Computed values

Formula, Space group, Theory, E_f [eV atom⁻¹]
ordered Mg0.5Zn0.5Br2, "I41cd, No. 110", DFT-r2SCAN, -1.33
Ca2InGa2Si3O12F, P21/m, DFT-r2SCAN, -2.83
NiRu(BO3)2, R-3, r²SCAN+U, -1.94
Fe4CoPd, P3m1, DFT-r2SCAN, -0.05